DFT results

## Au3Ag2Cu2Al2 (space group P3m1), at 4.5 GPa
GGA-PBEsol results
V/N: 14.8 Å^3/atom

## platinum(IV) sulfide (PtS₂), 2D sheet
LDA results
calculated band gap: 1.67 eV

## tetragonal LuAgS₂ (space group I4₁/amd, no. 141), -1.6% biaxial strain in the (100) plane
GGA-PBEsol results
lowest zone-center optical phonon frequency (negative if imaginary): -43.10 cm⁻¹

## hexagonal CaAuAs (space group P6₃/mmc, no. 194), +2% biaxial strain in the (10-10) plane, other dimensions held
vdW-DF-cx results
calculated band gap: 0.00 eV

## tetragonal HfZrGe₂O₈ (space group I-4, no. 82)
GGA-PBEsol results
G_VRH: 93.65 GPa
polycrystalline Young's modulus (Hill): 247.0 GPa
C11: 415.2 GPa
C12: 175.7 GPa
C13: 138.6 GPa

## rhombohedral InCu₃O₂ (space group R-3m, no. 166), at 10 GPa
r²SCAN results
lowest zone-center optical phonon frequency (negative if imaginary): 73.39 cm⁻¹

## CuAu-ordered AlGaAs2 (space group P-4m2), -3% biaxial strain in the (110) plane
r²SCAN results
V/N: 22.0 Å^3/atom

## Ga3AlN4 (space group P3m1)
CHGNet 0.3.0 (machine-learned potential) results
V/N: 11.4 Å^3/atom